Calculated properties

| Crystal | Symmetry | Case | Functional | E_surf [J/m²] |
|---|---|---|---|---|
| AuPd5 | C2/m, No. 12 | (1 0 0) surface, 11.3-Å-thick slab | EAM (force field) | 1.40 |